A (001)-oriented surface of lutetium niobate (LuNbO₄) (space group C2/m) (film thickness 13.5 Å) was studied in HSE06, where its theoretical direct band gap equals 5.201 eV. Ba₂GeO₂Te₂(110) surface (space group P2₁/m) (film thickness 9.3 Å) was studied in PBEsol, where its theoretical direct band gap equals 0.883 eV. A film with its surfaces parallel to the (112̄0) planes of HgBiAs (thickness ≈ 8 Å, Cd substituted for the outermost Hg) was studied in HSE06, where its theoretical direct band gap equals 0.664 eV. InAlSe₂(112̄0) surface (space group R3m) (film thickness 9.3 Å) was studied in HSE06, where its theoretical direct band gap equals 1.216 eV. InAlPAs(100) surface (space group Pmn2₁) (film thickness 6.1 Å) was studied in r²SCAN+rVV10, where its theoretical direct band gap equals 0.962 eV. Within HISS, Zn₂TaN₃(100) surface (space group Cmc2₁) (film thickness 9.7 Å) is found to have a theoretical direct band gap of 4.282 eV. Within HLE17, Ga₂Al₃As₃Sb₂(100) surface (space group Imm2) (film thickness 8.3 Å) is found to have a theoretical direct band gap of 1.243 eV. Within PBEsol+D3, a (100) film of Cd2HgTe3 (about 14 Å thick ({11-20} on the underlying hexagonal axes)) is found to have a theoretical direct band gap of 1.237 eV.